Computed values

## Y2Pb2O7 [Fd-3m]
HSE06 hybrid DFT results
calculated Eg (direct): 2.32 eV

## Cd4HgS5 [R3m], native cadmium interstitial (Cd_{i})
r2SCAN+rVV10 results
change in the cell's net magnetic moment due to a single cadmium interstitial: 0.00 μB

## Ta3Tb2Si4 [P21/c]
r2SCAN meta-GGA results
elastic shear modulus: 107 GPa
elastic modulus: 262 GPa

## AlZn2CuSe4 [I-4]
r2SCAN meta-GGA results
magnetic moment: 0.00 μB per atom

## HgNa4Se3 [Cc]
HSE06 hybrid DFT results
calculated electronic band gap: 2.13 eV

## BiCrO3 [Pnma], (100) surface
band alignment (HSE06, as a correction to r2SCAN+U+rVV10) results
remark: about 0.8 eV more on a face of like energy
ΔEc relative to GaAs (HSE06, most stable surface): 1.35 eV

## Ga3Pt2 [P-3m1], (01-11) surface
RPBE results
remark: on (01−11), next to Ga
DFT-RPBE O2 dissociation barrier starting from the gas-phase molecule: 0.07 eV

## Tm2S3 [P21/m], (30-1) surface
r2SCAN meta-GGA results
remark: 4f levels left out
ionization potential (IP): 6.25 eV

## AlTa3 [Cmcm], (1 1 0) surface
r2SCAN meta-GGA results
remark: on (110), with the saddle 0.67 eV below the gas
energy barrier for dissociating gaseous H2O on the surface (r²SCAN): 0.00 eV

## dehydroxylated pyrophyllite (Al2Si4O11) [P-1]
r2SCAN+rVV10 results
frequency of the lowest-lying optic mode at the zone centre: 79 cm-1
frequency of the highest optical mode at the Γ point (LO–TO splitting included): 1253 cm-1

## ZrAl8Ca3O16 [Cm], nonmagnetic calculation
r2SCAN meta-GGA results
cell volume per atom: 10.2 Å³/atom

## tetragonal praseodymium orthovanadate [I41/amd]
r2SCAN, of the electrons alone, at long wavelengths results
Δn: 0.204
refractive index n: 1.971